Calculated properties

When Cu substituting for Ca in CaSnO3 (R-3) (1 in 8) is calculated with WC (remark: doubtful: it includes the strain energy of another functional's geometry), the substitution energy is 6.8 eV. When Mn_Mg in Ca3Mg2Ag (P4/mmm) (site fraction 1/8) is calculated with PBEsol, the substitution energy is 1.7 eV. When Mn_Al (site 1 of 2) in D022 titanium trialuminide (site fraction 1/27) is calculated with PET-OMat-S (machine-learned potential), the substitution energy is 1.0 eV. When Nb_Mo in Ti6MoFe (I4/mmm) (site fraction 1/4) is calculated with r2SCAN, the substitution energy is 0.8 eV. We ran LDA on Sn substituting for Tl in AuTlS2 (P4/mbm) (1 in 8) (remark: doubtful: it includes the strain energy of another functional's geometry) and found that its substitution energy is 0.3 eV. We ran HSE06 on Mg_Ca in CaRuO4 (I41/amd) (site fraction 1/6) and found that its substitution energy is 2.4 eV. We ran r2SCAN on Be substituting for Pd in δ-Pd2Al3 (P-3m1) (1 in 18) and found that its substitution energy is 2.1 eV. We ran r2SCAN+rVV10 on Ge substituting for Sb in Y8Sb3Te4S (R-3m) (1 in 6) and found that its substitution energy is 0.0 eV. When In substituting for Mg (9-fold site) in Ba3CaMg4 (P4/mmm) (1 in 16) is calculated with r2SCAN, the substitution energy is -1.1 eV. We ran r2SCAN+SOC on Al_Si in Y2Cu3Si (Pmm2) (site fraction 1/4) and found that its substitution energy is 0.6 eV. When Te_I in La5Sn3I (P63/mcm) (site fraction 1/4) is calculated with PBEsol, the substitution energy is -0.2 eV. When La_Sr (site 3 of 3) in Sr5CaZn6 (C2/m) (site fraction 1/15) is calculated with WC (remark: doubtful: it includes the strain energy of another functional's geometry), the substitution energy is -0.5 eV.